First-principles data

1. boron monophosphide (BP) (space group Imm2), substitutional arsenic impurity at the phosphorus site (AsP), under -1.2% of biaxial strain in the (110) plane, 1 in 16: GGA-PBEsol lattice constant a 3.159 Å, lattice constant b 3.223 Å, lattice constant c 4.467 Å, mean distance from the doped site to its 4 nearest neighbours 2.024 Å, change in volume per atom 0.462 %
2. Ir₅Ru (space group C2/m), (010) facet, 4.0 Å film: r2SCAN meta-GGA (remark: doubtful) density of states within about 0.2 eV of the Fermi level 1.154 states/eV per atom
3. WK₂Br₃Cl₃ (space group Fmm2): GGA-PBE (remark: doubtful) density of states within about 0.4 eV of the Fermi level 0.768 states/eV per atom
4. chalcopyrite CGSe, (110) facet, 6.0 Å film: HSEsol electron affinity 4.54 eV; vs experiment: CuGaSe2 (I-42d): electron affinity = 4 eV
5. T2-Al₂MgC₂ (space group P-3m1), (10-11) facet, 5.2 Å film: PW91 (remark: doubtful: it includes the strain energy of another functional's geometry) surface energy 1.45 J/m2
6. yttrium nickel borocarbide (YNi₂B₂C) (space group I4/mmm), (100) facet, 7.0 Å film: GGA-PBEsol work function 4.18 eV
7. WTaS₄ (space group P-6m2), substitutional antimony impurity at the sulfur site (SbS) (next to 3 W), 1 in 16: r2SCAN+rVV10 (remark: doubtful: it includes the strain energy of another functional's geometry) substitution energy 2.82 eV
8. AlNb₂N₃ (space group C2/m), substitutional sulfur impurity at the nitrogen site (SN) (next to 3 Al and 3 Nb), 1 in 18: MACE-MPA-0 (machine-learned potential) substitution energy 1.77 eV
9. potassium aluminium molybdate (KAlMo₂O₈) (space group P-3m1): r2SCAN meta-GGA calculated smallest direct gap 4.245 eV
10. Cd2STe (space group P3m1), (11-20) surface, 4.3 Å film: GGA-PBEsol electron affinity 3.43 eV
11. ordered Hf₀.₅Zr₀.₅TiNbN₃ (space group C2): PET-OMAD-S (machine-learned potential) volume 10.5 Å³/atom
12. InSr₂SbN₄ (space group C2/m), (100) facet, 5.8 Å film: GGA-PBE calculated band gap 0.00 eV